With DFT (r2SCAN), we obtain for a Sb-for-Ga substitution (Sb_Ga) in alpha-gallia in R-3c (charge state +2) a Sb off-centering distance d_off of 0.09 Å.

With DFT (r2SCAN), we obtain for a Sb-for-Al substitution (Sb_Al) in alpha-aluminium oxide (electrically neutral) a Sb off-centering distance d_off of 0.28 Å.

Calculations on a Sb-for-Ga substitution (Sb_Ga) in ZnInGaO4 (indium gallium zinc oxide) in R3m (ordered structure, +2 charge state) with DFT (r2SCAN) yield a Sb off-centering distance d_off of 0.01 Å.

Calculations on Sb on a lattice site (Sb_C) in cubic diamond (carbon) (charge state +1) with DFT (r2SCAN) yield a Sb off-centering distance d_off of 0.00 Å.